P diffusion along the (11-21)[1-100] symmetric tilt grain boundary in hcp Ru by DFT-r2SCAN (remark: this method missed its lab check) => Ea along [1-100], with any defect formation energy included 2.96 eV, Ea along [11-2-6], with any defect formation energy included 3.03 eV, change in diffusion activation energy from bulk to boundary (direction of lowest activation energy) -0.66 eV, ΔQ + E_seg for the direction of lowest activation energy, with ΔQ = Qgb − Q_bulk -1.83 eV
NiSi in Pnma, I(i) diffusion, relaxed state I sitting on a Si site, Si expelled, highest migration saddle along [010], I surrounded by 5 Ni and 4 Si, host Ni and Si atoms moved off lattice positions by DFT-r2SCAN => energy quantum of the softest of the three localised iodine vibrations with the host held fixed 14 meV, I vibrational energy ħω (middle of three modes, frozen host lattice) 20 meV, vibrational quantum hν of I in a rigid host (stiffest of three modes) 23 meV
clean Si(100) surface with the p(2×2) buckled-dimer reconstruction, one impact of a neutral 50 eV Ne atom, normal impact on a slab at 0 K, aimed 0.1 Å away from the topmost Si, with a top Si atom 0.10 Å off the incident axis and another Si, 1.4 Å deep, 1.82 Å off it, signed depth from the topmost host atom, negative outward by r2SCAN molecular dynamics (remark: the pseudopotentials make the closest collision's repulsion too low; one trajectory, not a mean) => kinetic energy of the substrate at t = 0.6 fs 0.00 eV, kinetic energy of the substrate at t = 3.6 fs 0.00 eV, kinetic energy of the substrate at t = 6.6 fs 0.01 eV, kinetic energy of the substrate at t = 9.6 fs 0.28 eV, kinetic energy of the substrate at t = 13.3 fs 16.54 eV, kinetic energy of the substrate at t = 16.6 fs 42.07 eV
TiO2 (anatase, 16 f.u.) with Ti partially replaced by 1 B and 1 Ta, most stable configuration found, fully relaxed cell by DFT (LDA) (remark: the same calculation in r2SCAN+rVV10 missed its lab check; the rutile cell can't hold a distortion that may lower it; these methods wrongly put other TiO2 phases below rutile) => energy relative to rutile -9.9 meV per formula unit
a Si dangling bond (backed by three Si) with added Br near the interface of SiO2 on Si0.75Ge0.25(001) strained to Si, 0.8 Å into the Si0.75Ge0.25 from interface 2 by HISS (remark: one site in one model; the site was built around H, so may be tight; a lower structure may be missing; not checked against measurements) => passivation energy referenced to molecular Br2 (negative = exothermic, EF at mid-gap of Si0.75Ge0.25) -1.40 eV, energy of passivation by HBr with release of 1/2 H2 (exothermic if negative), Fermi level at mid-gap of Si0.75Ge0.25 -0.84 eV
gaseous BBrI2, name: bromodiiodoborane by binary-encounter-Bethe (BEB) theory on Hartree-Fock orbitals with an ωB97M-V threshold (remark: this method missed its lab check) => peak value of the total electron ionisation cross-section Q_ion 15.6 Å²
ordered Hf0.5Zr0.5O2 in Pc, complex formed by a substitutional Al impurity at the Hf site and a substitutional Al impurity at the Hf site (Al(Hf)–Al(Hf)), polar orthorhombic phase, Hf and Zr in alternate (001) planes, charge -1, spin 1/2, about C1 symmetry, nucleus: Zr with 7 O at 2.03 to 2.33 Å, 2.22 Å from the atom with the most spin by r2SCAN on HSE06 geometries (remark: this charge is never the stable one; the isotropic part lacks core polarization; in a test radical the isotropic part was over 25% off the all-electron value) => b(⁹¹Zr) (axial hf coupling, A∥ = a + 2b) -0.58 MHz
β-PbF2(111), reaction Pb* + 2 F* + 2 Sn(acac)2(g) → Pb vacancy + Pb(acac)2(g) + 2 SnF(acac)(g) at a top Pb atom (originally bonded to 7 F), 1.35 nm² cell by ωB97M-V//r2SCAN+rVV10 (remark: r2SCAN+rVV10 missed its lab check on which materials etch; may include a rearrangement of the surface; the vacancy's form may be peculiar to r2SCAN+rVV10) => ΔE_rxn per atom removed (overall reaction) 2.14 eV
4H-SiC in P63mc, Mg on Si's site next to interstitial C, 4H polytype, charge -1, Cs symmetry, local vibrational mode: the only one, mainly a stretch of C-C by DFT-r2SCAN => harmonic isotope shift ν(¹³C) − ν(¹²C) for substitution of the defect C atom -35.5 cm^-1, ¹²C→¹³C isotope shift of the harmonic frequency for one C atom 1.28 Å from the defect's C -35.0 cm^-1
clean Ge(001)-2×1 with −3.0% in-plane biaxial strain, neutral Te atom on Ge's site, 1.20 nm² surface cell by RPBE//r2SCAN+rVV10 (remark: r2SCAN+rVV10 missed its lab check; may include the trapping of the dopant's carrier) => segregation energy from the ninth to the second atomic layer, negative if favourable -1.86 eV, layer-9-to-layer-3 segregation energy, beneath-dimer-row position, negative values favour segregation -1.34 eV, layer-9-to-layer-4 segregation energy, inter-row position, negative values favour segregation -0.75 eV, sixth-layer segregation energy, referenced to the ninth layer, negative if favourable -0.33 eV
monoclinic Ga2O3, complex formed by a substitutional Be impurity at the Ga site and a substitutional C impurity at the O site (Be(Ga)–C(O)), charge 0, spin 1/2, on the Ga site with 4 O at a mean 1.84 Å and the O site with 3 Ga at a mean 1.87 Å, about C1 symmetry, nucleus: Ga with 4 O at 1.83 to 1.87 Å, 4.75 Å from the atom with the most spin by PBEsol on HSE06 geometries (remark: this charge is never the stable one) => e²qQ/h for ⁶⁹Ga 19.2 MHz, N↑ − N↓ in the atom's Voronoi cell 0.003 electrons
wurtzite AlN:Mg,Hf (12.5 cation% Mg, 12.5 cation% Hf, substituted only in every second basal plane), homogeneous ferroelectric switching via the layered hexagonal (h-BN-like) state, Al36Mg6Hf6N48 supercell, zero external stress by DFT (LDA) (remark: not checked against measurements) => energy barrier to polarisation reversal, ΔEb 110.7 meV per formula unit, ΔE(reversed − initial), same dopant site occupancy -0.1 meV per formula unit, half the switched polarization along c 124.6 μC cm⁻²
Mg migration along the coincidence-lattice interface of Cu(111) with Si-terminated 3C-SiC(111), 13:9 lattice match, 13.9° rotation, strains of -1.4% and -1.4% in SiC by RPBE (remark: the same calculation in r2SCAN missed its lab check; an idealized interface) => Mg_Cu–V_Cu pair migration barrier along [-101] 0.71 eV, Mg_Cu–V_Cu pair migration barrier along [1-21] 0.71 eV
GeS2 glass, reaction S-S + H2 → S-H + H-S of one molecule with one S-S bond, 2-bond average, typical sites by PBE0-D3(BJ) on r2SCAN+rVV10 geometries (remark: the same calculation in r2SCAN+rVV10 missed its lab check on reaction energies; a learned potential made the glass; many such bonds gave no path; at some sites it includes a lasting rearrangement of the glass) => ΔEr with respect to the isolated gas molecule and the empty glass host (exothermic if < 0) -0.95 eV
Ge(100)-(2×1) bearing one H and one SH per dimer, with the SH groups lined up along one side of the row, etch step (*Ge)2(*GeH)Ge(SH) + H2O(g) + H2O(g) → (*Ge)(*GeH)Ge(OH)(SH) + *GeH + H2O(g) (H2O breaking the Ge-Ge back bond, with a second H2O as the proton's relay), the site Ge atom begins bonded to S at 2.26 Å and to Ge at 2.45, 2.46, 2.50 Å, 1.28 nm² lateral cell by rev-vdW-DF2//r2SCAN+rVV10 (remark: not checked against measurements) => ΔEco-ads of the two molecules prior to reaction (negative means binding) -0.89 eV, ΔE_rxn (separated reactants → separated products) 0.71 eV, ΔE (separated reactants → separated products, best site) 0.56 eV, ΔE_rxn (separated reactants → adsorbed products, before desorption) 0.23 eV
polar o-ZrO2 with 3.12% of the cations replaced by Zn and 1.56% of the O sites left vacant as compensation, -2% biaxially strained (111) film, disorder represented by a single Zr31ZnO63 SQS, concerted polarization flip via Pbcm as the oxygens pass between cations from one side of their plane to the other by DFT (LDA) (remark: not checked against measurements) => energy barrier to polarisation reversal, ΔEb 110.7 meV per formula unit, ΔE(reversed − initial), same dopant site occupancy -0.4 meV per formula unit, half the switched polarization along c 64.0 μC cm⁻²
near-interface N_O in an a-HfO2/a-SiO2 stack, d = 0.7 Å from interface 1 into a-HfO2, first shell 1 Hf / 1 Si by DFT-HSE06 (remark: one site in one model; this method missed its lab check) => isotropic N-14 hyperfine coupling constant of the atom with the largest spin density, charge state 0 24.0 MHz
quartz-type GeO2, complex formed by a substitutional Al impurity at the Ge site and a substitutional Si impurity at the Ge site (Al(Ge)–Si(Ge)), charge -1, C1 symmetry, local vibrational mode: the 3rd highest of 11 by DFT-r2SCAN (remark: may lie within the host's longitudinal optical band) => fractional contribution to the mode's kinetic energy from the larger contributor of 2 oxygen atoms 1.64 Å from the defect's silicon 0.30, mode kinetic energy fraction on O at 1.64 Å from the defect Si atom (lower value of 2 such neighbors) 0.26, fractional contribution of the defect's silicon atom to the kinetic energy of the mode 0.16
amorphous In-Ga oxide (In:Ga = 2:1), O atom (bonded to 3 In and 1 Ga; 2.61 Å from the defect) at interstitial H (charge +1; as a hydroxyl; nearest metals In at 2.5 Å, In at 2.6 Å, In at 2.7 Å, In at 2.7 Å and Ga at 3.2 Å) by DFT-r2SCAN (remark: not checked against measurements; a learned potential made the glass; without the cell's charged background, about 0.2 eV higher per unit of positive charge; with the core hole its sign may differ) => O 1s XPS binding energy shift (initial-state approximation) referenced to the mean of all O sites in the defect-free film 0.37 eV, initial-state O 1s core-level binding energy shift relative to the same atom in the defect-free structure -0.16 eV
Nb(CH3)3Cl2* dissociation into Nb(CH3)3Cl* and Cl* on Si-terminated NbSi2(10-12) with 9.8 preadsorbed H atoms per nm², surface cell area 1.53 nm² by RPBE//rev-vdW-DF2 (remark: the layer rearranges into a higher form than its reference, and a lower one may exist; the saddle has no imaginary mode on a rigid slab; the surface itself rearranges; the reactant is unbound in this method, so this means little) => reaction barrier measured from the adsorbed reactant 0.41 eV
clean Al0.5Ga0.5N(10-10), reaction Ga(CH3)3(g) → Ga(CH3)2* + CH3* (dissociative adsorption; Ga(CH3)2 goes to the N atom and CH3 to the Ga atom) at two bonded surface atoms (bare Ga and bare N), 1.27 nm² cell by r2SCAN+rVV10 (remark: not checked against measurements; one random arrangement of the alloy) => E_ads before reaction (negative = bound) -2.00 eV, overall reaction energy, from the separated reactants to the product -2.71 eV
C54-type TiSi2(001), clean and reconstructed, after I adsorption at 3.8 nm⁻², reaction HI(g) → I(surface) + 1/2 H2(g), 1.57 nm² surface cell by r2SCAN+rVV10 (remark: not checked against measurements; a rebuilt layer, which a real surface needn't reach; r2SCAN+rVV10's magnetism here may be an artefact) => mean reaction energy between zero coverage and this coverage -2.00 eV
3-atom niobium cluster on the (111) surface of rhodium, best structure from the search, no reaction with the substrate by DFT-PBEsol (remark: the same calculation in r2SCAN+rVV10 missed its lab check; the program warned about an electronic state) => Eb = (E_slab + n E_atom − E_cluster/slab)/n 7.44 eV
monoclinic ZrO2 (P21/c), film constrained in plane to the (101) net of the polar phase, biaxially strained by -1%, in its own energetically favored orientation by HSE06 on r2SCAN+rVV10 geometries (remark: not checked against measurements; the monoclinic phase is strongly distorted) => highest occupied level relative to that of the polar Pca2_1 film, aligned at the anions -0.21 eV, CBM relative to the polar Pca21 film's CBM, anion-aligned 0.26 eV